Relaxed structures from a DFT study of the aqueous cleavage of the Si-Cl bond of Si(SiH3)3-Cl (a cluster model of silicon after a halogen's etch) by acid hydrolysis with H3O⁺; 2 further explicit waters

They can include metastable forms and fragments. Learned potentials proposed many of the starting structures.

The reactants' complex (1 Cl, 16 H, 3 O and 4 Si atoms, charge +1, singlet), relaxed in B3LYP-D4 in a continuum of water:
24
pbc="F F F"
Si 2.072 -0.393 3.283
Si 1.047 0.101 1.227
Si 2.358 1.51 -0.119
Si 0.298 -1.837 0.129
Cl -0.705 1.237 1.728
O -2.235 1.09 -1.196
O -0.572 0.805 -3.076
O -3.627 -1.017 -1.047
H 1.15 -1.203 4.119
H 3.317 -1.161 3.024
H 2.403 0.871 3.99
H 1.571 1.96 -1.294
H 3.555 0.759 -0.578
H 2.784 2.694 0.671
H -0.313 -1.492 -1.178
H 1.464 -2.731 -0.089
H -0.709 -2.523 0.978
H -1.755 1.213 -0.35
H -2.802 0.22 -1.112
H -1.528 0.967 -1.954
H -0.113 -0.047 -2.99
H 0.131 1.474 -3.018
H -4.527 -0.835 -0.731
H -3.262 -1.663 -0.418

The products' complex (1 Cl, 16 H, 3 O and 4 Si atoms, charge +1, singlet), relaxed in B3LYP-D4 in a continuum of water:
24
pbc="F F F"
Si -2.202 2.078 0.684
Si -0.787 0.202 0.759
Si -1.412 -1.431 -0.813
Si -0.581 -0.701 2.921
Cl 2.865 -1.017 -3.064
O 1.188 1.266 -2.309
O 2.642 -1.131 -0.145
O 0.794 0.692 0.225
H -3.565 1.661 1.101
H -2.252 2.62 -0.699
H -1.706 3.134 1.604
H -1.446 -0.838 -2.175
H -2.763 -1.932 -0.455
H -0.443 -2.556 -0.793
H -0.08 0.331 3.866
H 0.365 -1.846 2.9
H -1.917 -1.171 3.368
H 0.336 1.261 -2.789
H 0.996 1.109 -1.324
H 1.753 0.467 -2.646
H 1.932 -0.435 0.067
H 2.745 -1.163 -1.174
H 1.226 1.402 0.735
H 2.314 -2.002 0.155

An intermediate (1 Cl, 16 H, 3 O and 4 Si atoms, charge +1, singlet), relaxed in B3LYP-D4 in a continuum of water:
24
pbc="F F F"
Si -1.785 -1.666 0.071
Si 0.181 -0.39 -0.004
Si 1.841 -0.904 1.573
Si 0.05 1.847 -0.7
Cl -0.983 0.721 2.286
O 0.979 -1.186 -1.485
O 3.313 -0.508 -2.121
O -3.489 1.794 1.348
H -1.831 -2.577 -1.106
H -1.808 -2.487 1.306
H -2.982 -0.791 0.033
H 2.964 -1.619 0.908
H 1.283 -1.781 2.632
H 2.369 0.339 2.187
H -1.356 2.325 -0.687
H 0.57 1.967 -2.09
H 0.869 2.712 0.185
H -2.567 1.397 1.667
H 1.951 -0.904 -1.76
H 0.458 -1.304 -2.3
H 3.953 -0.852 -1.475
H 3.415 0.458 -2.091
H -3.329 2.357 0.562
H -4.062 1.053 1.06

The products' complex (1 Cl, 16 H, 3 O and 4 Si atoms, charge +1, singlet), relaxed in B3LYP-D4 in a continuum of water:
24
pbc="F F F"
Si 2.372 1.124 1.805
Si 1.177 -0.112 0.2
Si 2.098 -2.231 -0.225
Si 0.67 1.086 -1.761
Cl -1.625 1.93 2.002
O -2.278 -1.341 -0.556
O -0.385 -0.477 0.972
O -3.202 1.066 -0.342
H 3.81 1.019 1.446
H 2.143 0.531 3.146
H 1.959 2.548 1.799
H 1.151 -3.022 -1.051
H 2.361 -2.939 1.053
H 3.369 -2.033 -0.965
H -0.247 0.279 -2.605
H 1.933 1.344 -2.496
H 0.018 2.373 -1.413
H -2.962 1.596 -1.128
H -1.984 -1.607 -1.446
H -2.858 -2.054 -0.235
H -0.85 0.325 1.434
H -1.099 -0.939 0.404
H -2.894 0.103 -0.5
H -2.676 1.433 0.462
